Computed values

## monoclinic Cl3 Cs1 Hg1 (space group No. 15)
r2SCAN+rVV10 results
ΔEf: -1.49 eV/atom

## monoclinic Mn1 Nb2 O7 (space group No. 15)
r2SCAN+U results
ΔEf: -2.60 eV/atom

## rhombohedral Cl6 Cr1 Mn1 Rb1 (space group No. 146)
DFT (PBE) results
ΔEf: -1.26 eV/atom

## monoclinic Ba1 Hf1 O8 V2 (space group No. 12)
r2SCAN meta-GGA results
ΔEf: -3.10 eV/atom

## rhombohedral Ac2 Li1 O6 Ta1 (space group No. 148)
r2SCAN meta-GGA results
ΔEf: -3.38 eV/atom

## hexagonal YAlO3 (space group P63/mmc)
DFT (PBE) results
ΔEf: -3.22 eV/atom
measured: YAlO3 (perovskite, Pnma): formation enthalpy = -1813.4 kJ/mol, or -3.7589 eV/atom (298 K)

## cubic Ge7 Ir3 (space group No. 229)
DFT (PBE) results
ΔEf: -0.26 eV/atom

## orthorhombic RbSnCl3 (rubidium tin trichloride) (space group No. 62), non-spin-polarized
r2SCAN meta-GGA results
ΔEf: -1.61 eV/atom

## LiRe4O12 (space group I4/mmm)
r2SCAN meta-GGA results
ΔEf: -1.80 eV/atom

## tetragonal Li2 Mg1 Se4 Si1 (space group No. 112)
r2SCAN+rVV10 results
ΔEf: -1.12 eV/atom

## SrMg(CO3)2 (space group R-3)
r2SCAN meta-GGA results
ΔEf: -2.33 eV/atom

## tetragonal Ge3 Mn1 Re1 (space group No. 116)
r2SCAN meta-GGA results
ΔEf: 0.04 eV/atom